First-principles data

With r²SCAN on r²SCAN+rVV10 geometries, we obtain for a Br atom (bonded to 2 Zr of the surface) of reacted SiBr4 (split into Br3Si (on O and Zr) and Br (on Zr)) on bare (-111) surface of monoclinic ZrO2 (coverage 0.75 per nm²) (remark: other products may be lower) a ground-state Bader charge of Br of -0.69 e, a QTAIM charge of Br in the presence of the core hole, including the hole's charge of 0.04 e and a Bader electrons gained by the adsorbate upon core-hole creation (overestimates the charge transfer) of 0.24.